Simulation summary

crystal & space group & system & method & remark & result \\
\hline
bare (110) face of tungsten & - & reaction HfCl4 → HfCl3* + Cl* at a full inhibitor layer of N,N-dimethylaniline (bound by PhNMe2 → C8H10N* + ½ H2; 2.0 per nm²), less one molecule per cell,, 1.48 nm² cell, gas at 10 Pa & transition-state theory on r2SCAN+rVV10 & not checked against measurements; from a constrained structure, not a true saddle; with estimated vibrations & Arrhenius activation energy of the reaction from the adsorbed state (250 °C) 0.29 eV; log10 of the prefactor of the reaction from the adsorbed state in s⁻¹ (250 °C) 13.1; log10 of the rate constant of the reaction from the adsorbed state in s⁻¹ (250 °C) 10.3; log10 of the reverse rate constant in s⁻¹ (250 °C) 12.7; log10 of the forward rate per site in s⁻¹, ignoring the reverse reaction (250 °C) 4.1 \\
amorphous InGaZnO4 quenched at 3 K/ps & - & 11 non-hydroxyl O atoms (those within 4 Å of the defect) at interstitial H (charge -1; as a hydroxyl; nearest metals Ga at 2.3 Å, Ga at 2.5 Å, In at 2.7 Å, In at 2.9 Å and Ga at 2.9 Å) & DFT (r2SCAN) & not checked against measurements; a learned potential made the glass; it may ionize in a larger cell; metals trap two of the electrons, and in HSE06 such forms are almost never as stable as charge +1; includes a lasting rearrangement of the glass; without the cell's charged background, about 0.2 eV higher per unit of positive charge & mean initial-state O 1s binding-energy shift (relative to the same atoms without the defect) -0.04 eV \\
gaseous NiCl2(NH2Me) & - & - & PBE0-D3(BJ) & - & Ni-Cl distance (centre to ligand) 2.126 Å; Ni-N distance (centre to ligand) 2.018 Å; intrinsic atomic orbital charge on the central Ni 1.14 e; Bader charge on the central Ni 1.08 e \\
a 2-atom Ru cluster on α-cristobalite SiO2(101) with 4.9 single silanols per nm² & - & lowest form found, unreacted with the surface & HSE06+D3(BJ)//r2SCAN+rVV10 & the same calculation in r2SCAN+rVV10 missed its lab check; rests on an intact structure that is metastable against reacting with the surface & binding energy per atom against free atoms (positive if bound) 1.62 eV \\
diamond (carbon) & - & substitutional magnesium atom (Mg(C)) & r2SCAN with HSE06 band edges & the host's gap may be too narrow & transition level above valence band (+1/0) 1.48 eV; transition level below conduction band (+1/0) 3.82 eV; transition level above valence band (0/-1) 2.25 eV; transition level below conduction band (0/-1) 3.05 eV \\
HfO2 & Pca21 & interstitial H next to interstitial H, charge 0, C1 symmetry, local vibrational mode: the highest of 4, mainly a stretch of H-H & DFT (r2SCAN) & - & harmonic wavenumber 4200 cm-1; harmonic wavenumber (D in place of H at both of the defect's H) 2971 cm-1 \\
Al substituting for Si at the Σ9 (221)[1-10] symmetric tilt grain boundary in fluorite CoSi2 & - & one solute atom per 1.27 nm² & DFT (r2SCAN) & not checked against measurements & Rice-Wang change in the work of separation per solute atom (negative if embrittling) (solute left where the cleavage finds it) 0.32 eV; change in the work of separation per area (solute left where the cleavage finds it) 0.04 J/m²; free-surface segregation energy from a substitutional site in bulk CoSi2 (negative if bound) (solute left where the cleavage finds it) -0.07 eV \\
amorphous multicomponent oxide with In, Ga and Zn cations in a mole ratio of 2:1:1 & - & In atom (bonded to 5 O; 3.18 Å from the defect) at interstitial H (charge +1; as a hydroxyl; nearest metals Zn at 2.3 Å, In at 2.6 Å, In at 2.7 Å, In at 2.9 Å and In at 2.9 Å) & HSE06 on r2SCAN geometries & such values missed their lab check, which had only other elements; a learned potential made the glass & quadrupole coupling C_Q of ¹¹⁵In 217 MHz \\
gaseous MoO(NH2NH)F3 & - & - & ωB97X-D3(BJ) & - & dipole moment 7.24 D \\
gaseous (tert-butyl)tris(dimethylamido)tin (Sn(tBu)(NMe2)3) & - & C atom (bonded to 3 H and N; one of 6 alike), isolated molecule & r2SCAN+rVV10 & - & shortest bond length C-H 1.09 Å; longest bond length C-H 1.10 Å; bond length C-N 1.45 Å \\
HN(CH3)2* dissociation to N(CH3)2* + H* on the CoAl(110) surface exposing both Al and Co & - & - & r2SCAN+rVV10//rev-vdW-DF2 & the same calculation in rev-vdW-DF2 missed its lab check; the slab's lower magnetic state isn't used & activation barrier from the adsorbed reactant 0.98 eV; energy of the transition state relative to the gas-phase reactant -0.31 eV \\
clean (111) facet of Cu2O & - & ordered monolayer of the carboxylic acid C7H5F9O2 (R-COOH → RCOO* + H*, R = 1H,1H,2H,2H-perfluorohexyl, H* on a surface anion), 1.61 molecules per nm², 1 per cell & rev-vdW-DF2 & this kind of calculation missed its lab check; a non-stoichiometric surface may be more stable; includes a rearrangement of the surface & monolayer thickness (from the uncoated surface's top atom to the molecules', not counting H) 4.8 Å \\
amorphous In-Ga-Zn oxide (In:Ga:Zn = 4:2:3) & - & O atom (bonded to 1 In and 3 Zn; 3.71 Å from the defect) at interstitial H (charge -1; as a hydroxyl; nearest metals Zn at 2.3 Å, Zn at 2.3 Å, Zn at 2.5 Å, In at 2.7 Å and In at 3.1 Å) & HSE06 on r2SCAN geometries & such values missed their lab check; a learned potential made the glass; it may ionize in a larger cell; metals trap two of the electrons, and in HSE06 such forms are almost never as stable as charge +1 & quadrupole coupling C_Q of ¹⁷O -3.07 MHz \\
O dangling bond (backed by one Hf) with F in place of the O near the interface of amorphous HfO2 on monolayer WS2 & - & 2.0 Å into the amorphous HfO2 from interface 1 & HSE06+D3(BJ) & one site in one model; not checked against measurements & passivation reaction energy (negative if exothermic) exchanging atoms with F2 molecules and O2 molecules (Fermi level at mid-gap of monolayer WS2) -3.13 eV \\
amorphous W45N30O25 (a-W45N30O25) & - & melt-quenched, atoms at rest & PBEsol + Kubo-Greenwood & the same calculation in r2SCAN missed its lab check on glasses; the true value may be far higher, owing to localization; not fully relaxed; a learned potential made the glass & residual resistivity 359 μΩ cm \\
1.5 HF/nm² adsorbed on hydroxylated monoclinic ZrO2(-111) with an initial bridging-OH coverage of 4.5 nm⁻² & - & removal of one surface atom as H2O(g), 1.33 nm² cell & HSE06//r2SCAN+rVV10 & not checked against measurements; a rebuilt layer, which a real surface needn't reach; an upper bound & removal energy (at the easiest site found, with any ligands taken from the surface) 1.04 eV \\
Ruddlesden-Popper form of Ca3Zr2O7 & - & (001) film at -2% biaxial strain, space group Cmc21, the ideal Ruddlesden-Popper cell's axes a ≤ b, single domain at 0 K and fixed strain & DFT (LDA) & not checked against measurements & mean static permittivity 28.4; static permittivity normal to the film 32.8; static permittivity along a 26.2; static permittivity along b 26.2; static permittivity along c 32.8 \\
elementary step CH3CH2CH2* + * → CH3CHCH2* + H* on Ru(10-11) & - & - & optB88-vdW//rev-vdW-DF2 & not checked against measurements & reaction energy (each species adsorbed separately) -0.46 eV \\
anatase-type TiO2 & - & (101) film at +3% biaxial strain, space group C2/m & DFT (PBEsol) & not checked against measurements & strain energy relative to the stress-free cell 50.7 meV per formula unit; mean in-plane stress (positive if tensile) 7.6 GPa \\
B2H6 on an initially clean (110) surface of RuAl & - & coverage 1.00 per nm², intact & r2SCAN+rVV10 & at best metastable, as a reacted form is lower in r2SCAN+rVV10 & shortest bond from adsorbate B to surface Ru 2.15 Å; shortest bond from adsorbate H to surface Ru 1.88 Å; largest change in B-H bond length on adsorption 0.061 Å \\
orthorhombic titanium monosilicide & Pnma & carbon interstitial (C(i)) & LAK + defect scattering theory & not checked against measurements; only the initial slope, as a whole at.% may add far less; another form has nearly the same energy & residual resistivity in the dilute limit (averaged over directions) 34.8 μΩ cm per at.% \\
amorphous multicomponent oxide with In, Ga and Zn cations in a mole ratio of 2:3:1 & - & In atom (neighbours O at 2.09, 2.12, 2.13, 2.21 and 2.48 Å; nearest metal Zn at 3.19 Å; 2.52 Å from the defect) at interstitial H (charge 0; as H on metal; nearest metals Zn at 1.8 Å, Ga at 2.2 Å, In at 2.5 Å, Ga at 3.2 Å and Ga at 3.4 Å) & LAK on r2SCAN geometries & a learned potential made the glass; the structure isn't a minimum in HSE06; the isotropic part lacks core polarization; this form is never the stable one in HSE06 & isotropic ¹¹⁵In hyperfine coupling -141 MHz; principal ¹¹⁵In hyperfine value (smallest in size) -138 MHz; principal ¹¹⁵In hyperfine value (middle in size) -139 MHz; principal ¹¹⁵In hyperfine value (largest in size) -147 MHz \\
gas-phase dissociative ionization e⁻ + TaF4(NHtBu) → TaF3(NHtBu)⁺ + F + 2 e⁻ & - & - & PBE0-D3(BJ)//ωB97X-D3(BJ) & not checked against measurements & thermochemical threshold energy at 0 K 12.22 eV \\
polar orthorhombic HfO2 (space group 29) with a cation-site Zr fraction of 50% & - & stress-free, one quasi-random Hf16Zr16O64 cell & DFT (LDA) & not checked against measurements & Hill bulk modulus 232 GPa; Hill shear modulus 116 GPa \\
free-standing Hf0.5Zr0.5O2 slab (parent phase: monoclinic P21/c, orientation: (010), cation layers: 6) & - & Hf and Zr in alternate planes, with 1 × (O replaced by NH) on each face per 27 Å² cell & one-shot HSE06 on r2SCAN+rVV10 orbitals and geometries & not checked against measurements; sensitive to the arrangement of H; the k-mesh can miss a band edge & ionisation energy (mean of both faces) 7.00 eV; electron affinity (mean of both faces) 2.51 eV; computed band gap (counting any surface states) 4.49 eV \\
Cl⁻ production by DEA to gas-phase TiCl(OH)3 with Ti(OH)3 as the neutral fragment & - & - & B2GP-PLYP-D3(BJ)//ωB97X-D3(BJ) & not checked against measurements & thermochemical threshold energy at 0 K 0.75 eV \\
cubic nickel monoaluminide & Pm-3m & tantalum on an aluminum site at an antiphase domain boundary lying on (112), with a shift of 1/2[11-1] & DFT (r2SCAN) & - & Bader charge of Ta (on the site nearest the fault plane) 0.76 e; distance from Ta to its nearest atom (on the site nearest the fault plane) 2.476 Å; Bader charge of Ta (far from the fault) 1.14 e; distance from Ta to its nearest atom (far from the fault) 2.498 Å; relaxation volume (far from the fault) 6.8 Å³ \\
Si–O bond cleavage in Si(OH)3-OGe(OH)3 (a cluster model of SiGe oxide) by HF in aqueous solution & - & 3 further explicit waters, etchant at 1 mol/L, associative path & ωB97M-V/C-PCM//B3LYP-D4 & this method missed its lab check & Gibbs energy of the product complex relative to the separated reactants (25 °C) 4.7 kJ/mol \\
Ga vacancy near the interface of Al2O3 on GaN(0001) & - & 4.2 Å into the GaN from interface 2, the N face, (000-1), of GaN against Al2O3, at a site bonded to 4 N & TASK & one site in one model; the defect moves or rebonds away from this site; includes a wider rearrangement of the stack; not converged with the cell's size; the same calculation in HSE06 missed its lab check & transition level above valence band of GaN (+3/0) 0.33 eV \\
fluorinated wurtzite ZnO(10-10) with 11.9 F/nm² & - & ligand transfer F* + Sn(acac)2 → acac* + SnF(acac), which hands acac to a top Zn atom (originally bonded to 4 F and 1 O), 1.34 nm² cell & RPBE//r2SCAN+rVV10 & not checked against measurements; the product has a lower form; the surface is metastable, as it has a lower form & reaction energy (from the separated reactants to the separated products) 0.68 eV; desorption energy of the gaseous product -0.26 eV \\
orthorhombic dinickel silicide & Pnma & migration of a lattice Ni atom into a neighboring V_Ni site, 2.54 Å jump with fractional vector -0.5, 0, -0.09, from the 4c Ni site whose nearest neighbor is Si at 2.32 Å to an equivalent one & RPBE & not checked against measurements & energy barrier 1.20 eV \\
gas-phase reaction AuMe(NMe3) → AuMe + NMe3 & - & - & ωB97M-V//PBE0-D3(BJ) & this method missed its lab check & bond dissociation enthalpy at 298 K 133.0 kJ/mol; Gibbs energy of reaction at 298 K and 1 bar 88 kJ/mol; Gibbs energy of reaction at 500 K and 1 bar 57 kJ/mol; Gibbs energy of reaction at 700 K and 1 bar 26 kJ/mol \\